DFT results

| Formula | Space group | Case | Method | min. optical phonon freq. at Γ (imag. as negative) [1/cm] |
|---|---|---|---|---|
| tetragonal stannous oxide | - | biaxial ε∥ = -0.75%, (001) plane | DFT-LDA | 117.1 |
| Au3 Mg1 | P6_3/mmc | - | DFT (PBEsol) | 58.37 |
| Ge3 Si2 Sn1 | I-4m2 | (001) in-plane biaxial strain of +3%, no out-of-plane cell relaxation | GFN1-xTB (tight binding) | 55.39 |
| Ni2Zn2PAs | P4mm | - | DFT (PBEsol) | 93.71 |
| Ag1 Cs1 O1 | Cmcm | - | PBE+U+D3 | 11.97 |
| Ba2 H3 N1 Se6 | P-62m | - | MACE-MPA-0 (machine-learned potential) | -130.4 |
| Al5P2As3 | R3m | - | DFT (PBEsol) | 53.39 |
| Ga1 In1 P2 | P3m1 | biaxial ε∥ = +2.4%, (0001) plane | PET-MAD-S 1.6 (machine-learned potential) | 68.07 |
| 2H-SiGe | - | biaxial ε∥ = +2.4%, (10-10) plane | DFT (PBEsol) | 72.27 |
| Na6SbBi | P-6m2 | +1% uniaxial strain along [0001] | DFT-LDA | 39.96 |
| beta-silicon nitride | P6_3/m | biaxial ε∥ = -1.2%, (0001) plane | MACE-MPA-0+D3(BJ) (machine-learned potential) | 161.2 |
| Cr3 Ga1 P1 | Pm-3m | - | SevenNet-0 (machine-learned potential) | -144.5 |